ScNbO4 (space group Pc, #7) by DFT (PBEsol) → volume 10.8 Å³ per atom